First-principles data

Na1 P1 Te2 Zr2 (R-3m, no. 166) | MACE-MPA-0 (machine-learned potential) | volume: 24.3 Å³ per atom
TiAl2Si (I4/mmm) | GGA-PBEsol | elastic Debye temperature: 666.1 K